DFT results

the gas-phase protolysis SiI2(CH3)(N(CH3)2) + HI → SiI3N(CH3)2 + CH4
functional: PBE0-D3(BJ)//ωB97X-D3(BJ)
remark: the same calculation in ωB97M-V missed its lab check on activation energies
activation enthalpy ΔH‡ at 298 K for the singlet pathway from isolated reactants: 170.3 kJ mol⁻¹

the gas-phase protolysis Ru(MeCp)2 + N2H4 → Ru(NH2NH)(MeCp) + MeCpH, MeCpH: 1-methylcyclopentadiene
functional: ωB97M-V//ωB97X-D3(BJ)
remark: this method missed its lab check on activation energies; the saddle lies below the separated products; part of the path wasn't followed, so the barrier may be higher
activation enthalpy ΔH‡ at 298 K for the singlet pathway from isolated reactants: 198.8 kJ mol⁻¹